compound; symmetry; system; functional; remark; result
HZO (HfZrO4); Pmn21, #31; +1.5% uniaxial strain parallel to [100]; PBEsol; -; "E(ε) − E(0) 1.831 meV/atom; uniaxial stress (tension positive) 3.932 GPa"
zinc-blende aluminum antimonide; -; biaxially strained by +2.4% in the (110) plane; PET-OMat-S (machine-learned potential); -; "E(ε) − E(0) 11.05 meV/atom; average in-plane stress (tensile positive) 2.343 GPa"
PtSnS2Se2; P-3m1, #164; biaxially strained by -2% in the (0001) plane; r²SCAN+D3(BJ); -; "E(ε) − E(0) 9.455 meV/atom; average in-plane stress (tensile positive) -3.421 GPa"
CsTiO6Cl; P312; -2.4% biaxial strain in the (0001) plane; PET-OMAD-S (machine-learned potential); -; "E(ε) − E(0) 13.90 meV/atom; average in-plane stress (tensile positive) -6.289 GPa"
ZnMg3Se4; Amm2, #38; +2% equibiaxial strain in (010), other strain components zero; PBEsol; -; "E(ε) − E(0) 7.032 meV/atom; average in-plane stress (tensile positive) 2.053 GPa"
SnIn; P4/mmm, #123; +2% uniaxial strain parallel to [100]; r²SCAN+SOC; doubtful: the k-mesh, or the interpolation on it, may be too coarse; "E(ε) − E(0) 2.433 meV/atom; uniaxial stress (tension positive) 1.365 GPa"
stannite Cu2CdSnSe4; I-42m; -3.6% biaxial strain in the (100) plane, other dimensions held; CHGNet 0.3.0 (machine-learned potential); -; "E(ε) − E(0) 23.22 meV/atom; average in-plane stress (tensile positive) -4.450 GPa"
AlGa3As2Sb2; Pmm2, #25; +1.6% equibiaxial strain in (100), other strain components zero; LDA; -; "E(ε) − E(0) 5.589 meV/atom; average in-plane stress (tensile positive) 2.195 GPa"